DFT-PBEsol run on orthorhombic Cd2HgTe3 [#36] finished: heat of formation = -0.29 eV/atom
BEEF-vdW run on triclinic Pd2Ni2SnGe [#2] (remark: doubtful: it includes the strain energy of another functional's geometry) finished: heat of formation = -0.33 eV/atom
hybrid DFT (HSE06) run on tetragonal ScZrRuGa [#99] (remark: doubtful: it includes the strain energy of another functional's geometry) finished: heat of formation = -0.76 eV/atom
N12 run on Bi3SbSe6 [P21/m] (remark: doubtful: it includes the strain energy of another functional's geometry) finished: heat of formation = -0.31 eV/atom
DFT (LDA) run on trigonal Ba3AsPS8 [#156] finished: heat of formation = -1.30 eV/atom
DFT (r2SCAN) run on tetragonal SnGeSi5C [#82] finished: heat of formation = 0.13 eV/atom
PET-MAD-S 1.6+D3(BJ) (machine-learned potential) run on YInSe2S [Cm] finished: heat of formation = -1.49 eV/atom
DFT-PBEsol run on orthorhombic LuZn2 [#74] finished: heat of formation = -0.37 eV/atom
MACE-MPA-0 (machine-learned potential) run on orthorhombic Ti2TaNb3Mo10 [#47] finished: heat of formation = -0.11 eV/atom
mBEEF run on FeHgO [C2/m] (remark: doubtful: it includes the strain energy of another functional's geometry) finished: heat of formation = -0.60 eV/atom
hybrid DFT (HSE06) run on hexagonal Sc4GeN3 [#194] finished: heat of formation = -1.77 eV/atom
r²SCAN+D3(BJ) run on Mg2CdZnO4 [P3m1] (remark: doubtful: it includes the strain energy of another functional's geometry) finished: heat of formation = -2.12 eV/atom